Calculated properties

formula  symmetry  theory  rigidity modulus [GPa]  tensile modulus [GPa]  Poisson coefficient  density ρ [g cm⁻³]  modulus of hydrostatic compression [GPa]  AU
W₇Mo₅  C2/m, monoclinic  r2SCAN  146  377  0.29  15.5  300  0.09
Y₆Al₃O  Cmc2₁, orthorhombic  r2SCAN  28.6  73.7  0.29  4.09  58.1  0.34